Simulation summary

With r2SCAN+rVV10, we obtain for a free-standing (110) film of 8 cation layers cut from monoclinic (P21/c) ZrO2 (with 3 × (O added as a peroxide) on each face per 39 Å² cell) (remark: not checked against measurements) a mean bond length of O bound to 3 cations (at the surface) of 2.08 Å, a mean Bader charge of O bound to 3 cations (at the surface) of -1.28 e, a mean bond length of peroxide O bound to 1 cation (at the surface) of 2.04 Å, a mean Bader charge of peroxide O bound to 1 cation (at the surface) of -0.57 e, a mean bond length of peroxide O bound to 2 cations (at the surface) of 2.18 Å and a mean Bader charge of peroxide O bound to 2 cations (at the surface) of -0.65 e.

Calculations on a free-standing (111) slab of cubic (Fm-3m) HfO2 with 5 cation layers (at +3% biaxial strain, bare, held to its symmetry) with r2SCAN+rVV10 (remark: not checked against measurements; keeps its phase only while its symmetry is held) yield a mean bond length of O bound to 3 cations (at the surface) of 2.24 Å, a mean Bader charge of O bound to 3 cations (at the surface) of -1.35 e, a mean bond length of O bound to 4 cations (at the surface) of 2.19 Å and a mean Bader charge of O bound to 4 cations (at the surface) of -1.34 e.

Calculations on a freestanding (-111)-oriented monoclinic Hf0.5Zr0.5O2 (P21/c) thin film with a thickness of 2 cation layers (Hf and Zr in alternate planes, with 4 × (O replaced by 2 F) on each face per 44 Å² cell) with r2SCAN+rVV10 (remark: not checked against measurements; it may have no barrier to the lower form; only metastable) yield a mean bond length of O bound to 3 cations (at the face with the lower vacuum level) of 2.11 Å, a mean Bader charge of O bound to 3 cations (at the face with the lower vacuum level) of -1.30 e, a mean bond length of O bound to 4 cations (at the face with the lower vacuum level) of 2.19 Å and a mean Bader charge of O bound to 4 cations (at the face with the lower vacuum level) of -1.33 e.